Computed values

Crystal	Case	Theory	Remark	Oxygen-17 quadrupolar coupling C_Q [MHz]
amorphous In-Ga oxide (In:Ga = 1:1)	O atom (bonded to 3 Ga at 1.86 to 1.91 Å), defect-free, quenched sample 5	HSE06 on r2SCAN geometries	such values missed their lab check; a learned potential made the glass	6.30